DFT results

compound, case, theory, remark, "HOMO energy relative to the polar Pca2_1 film, anion-aligned [eV]", "CBM relative to the polar Pca21 film's CBM, anion-aligned [eV]"
Hf0.5Zr0.5O2 (polar orthorhombic Pca2₁) doped with Sr on 3.12% of the cation sublattice and charge-balanced by vacancies on 1.56% of O sites, "Zr16Hf15SrO63 SQS supercell, one configuration, matched to the polar phase's (001) plane at +3% biaxial strain, own lowest-energy orientation", HSE06 on r2SCAN+rVV10 geometries, not checked against measurements, -0.12, 0.11